1. gas-phase silylation Ru(C2H5)Cp(CO)2 + SiH4 → Ru(C2H5)(SiH3)(CO)2 + CpH: ωB97X-D3(BJ) (ωB97X-V for some structures) ΔrS(298 K, 1 bar) 45.9 J/(mol K), ΔZPE of reaction 0.0 kJ mol⁻¹